According to rev-vdW-DF2, the band of the bend of H bonded to two Si (the lower in wavenumber of 2 such; one mode per cell) at the reacting site after the step H* + H* → H2(g) (with both atoms from the first of two neighbouring top atoms that aren't dimerised (SiH-H and SiH-H); each site atom also has an outer H) on Si(001)-(2×1) surface covered with adsorbed hydrogen (2.4 nm² supercell) (remark: not checked against measurements; the product may have lower forms) has an infrared band strength per cell for out-of-plane polarisation of 0.0 km/mol.

According to DFT (PBEsol), the band of the umbrella of CH3 bonded to Si (mixed with the Si-C stretch of CH3 bonded to Si; 8 modes per cell) on α-cristobalite SiO2(101) with 4.9 Si-CH3 per nm² (1.6 nm² supercell) (remark: not checked against measurements; rough, from few k-points) has an integrated IR absorption intensity per cell, summed over both in-plane polarisations of 48 km/mol.

According to DFT (PBEsol), the band of the scissor of NH2 bonded to Si (7 modes per cell) at the reacting site before the step N-H* + MoCl5 → N-MoCl4* + HCl on (0001) face of beta-Si3N4 carrying 6.0 NH2 sites and 6.0 NH sites per nm² (1.5 nm² supercell) (remark: not checked against measurements; rough, from few k-points) has an integrated IR absorption intensity per cell, summed over both in-plane polarisations of 72 km/mol.

According to r²SCAN+rVV10, the band of the bend of OH bonded to two Al (the 3rd highest in wavenumber of 3 such; 2 modes per cell) at the reacting site before the step O-H* + O-HfCl3* → (O)2HfCl2* + HCl (earlier: HfCl4 binds at O-H and loses Cl as HCl) on (0001)-oriented α-Al2O3 with a hydroxylated surface (15.3 bridging OH sites/nm²) (1.4 nm² supercell) (remark: not checked against measurements; less sure, as it couples to atoms that were held) has an infrared band strength per cell for out-of-plane polarisation of 1.5 km/mol.

According to r²SCAN+rVV10, the band of the Si-O stretch of OH bonded to Si (mixed with the motion of the slab's own bonds; bend of OH bonded to Si; the higher in wavenumber of 2 such; one mode per cell) on Si0.5Ge0.5(100), with OH on each dimer's Si and H on its Ge, on alternate sides of the row (1.2 nm² supercell) (remark: not checked against measurements; this method's intensities are noisy on Si and Ge, and weak ones by twofold or more; one random arrangement of the alloy) has an infrared band strength per cell for out-of-plane polarisation of 1.0 km/mol.

According to rev-vdW-DF2, the band of the antisymmetric C-H stretch of CH3 bonded to N (the highest in wavenumber of 3 such; one mode per cell) at the reacting site after the step O-H* + Hf(NEtMe)4 → O-Hf(NEtMe)3* + HNEtMe on (OH + H)/Ge(100)-(2×1) with one pair on every dimer and all pairs oriented alike along the row (1.3 nm² supercell) (remark: not checked against measurements; the product may have lower forms) has an infrared band strength per cell for out-of-plane polarisation of 0.1 km/mol.

At the rev-vdW-DF2 level, the band of the bend of OH bonded to two Hf (the lower in wavenumber of 2 such; 2 modes per cell) at the reacting site before the step OH* + EtSH → SEt* + H2O on hydroxylated monoclinic HfO2(-111), with 2.3 terminal OH and 2.3 bridging OH per nm² (1.3 nm² cell) (remark: not checked against measurements) shows an infrared band strength per cell for out-of-plane polarisation of 49 km/mol.

According to DFT (PBEsol), the band of the rock of CH3 bonded to Si (the 3rd highest in wavenumber of 3 such; one mode per cell) at the reacting site after the step Si-H* + SiMe3(NMe2) → Si-SiMe3* + HNMe2 on H/4H-SiC(0001) (1 ML, Si on-top sites) (1.0 nm² supercell) (remark: not checked against measurements; the product may have lower forms) has an infrared band strength per cell for out-of-plane polarisation of 0.1 km/mol.

At the DFT (PBEsol) level, the band of the Al-N stretch of NH2 bonded to Al (mixed with the rock of NH2 bonded to Al; motion of the slab's own bonds; the higher in wavenumber of 2 such; one mode per cell) at the reacting site before the step N-H* + Hf(NMe2)4 → N-Hf(NMe2)3* + HNMe2 on AlN(10-10), with one NH2 on each top Al and one H on each top N (0.9 nm² cell) (remark: not checked against measurements) shows an infrared band strength per cell for out-of-plane polarisation of 0.8 km/mol.

At the DFT (PBEsol) level, the band of the skeletal bend at Zr bonded to seven O (mixed with the skeletal bend at Mo bonded to Cl and four O; 3 modes per cell) at the reacting site after the step O-H* + MoO2Cl2 → O-MoO2Cl* + HCl on hydroxylated m-ZrO2(-111) (4.5 μ-OH per nm²) (1.3 nm² supercell) (remark: not checked against measurements; the product may have lower forms; less sure, as it couples to atoms that were held) shows an infrared band strength per cell for out-of-plane polarisation of 20 km/mol.